bare NiSi(010), in the setting Pnma, whose b is the shortest axis, I atom (bonded to Si of the surface) of reacted HI (split into I (on Si) and H (on Si)), coverage 0.89 per nm² | r²SCAN+rVV10 (remark: the thin slab distorts; the surface is metastable, as it has a lower form; other products may be lower) | length of the I-Si bond to the substrate 2.51 Å | height above the topmost non-hydrogen atom of the adsorbate-free surface 2.4 Å
clean α-Al<sub>2</sub>O<sub>3</sub>(0001) slab, I atom (in I3Si; bonded to Si, and to Al of the surface; one of 2 alike) of reacted SiI4 (split into I3Si (on Al and O) and I (on Al)), adsorbate coverage of 0.73 per nm² | r²SCAN+rVV10 (remark: other products may be lower) | I–Si bond length 2.55 Å | length of the I-Al bond to the substrate 2.82 Å | height above the topmost non-hydrogen atom of the adsorbate-free surface 3.0 Å